First-principles data

La3Y5O12 (P1) / DFT (r2SCAN) / largest electro-optic tensor element rij: 0.50 pm/V / largest EO figure of merit n³r: 3.83 pm/V / largest electro-optic n³r normalised to the permittivity along the field: 0.26 pm/V
orthorhombic BaCr2O4 (Pmmn), at 600 K / r2SCAN+U / median vg of heat-carrying phonons along the κ_max direction: 3.2 km/s / τ_median of heat carriers along the axis of largest κ: 2.3 ps